Calculated properties

SbNi2AlO6 [R3], point defect Sn_Al, on 1 of 4 sublattice sites by LDA -> calculated HOMO-LUMO gap 0.000 eV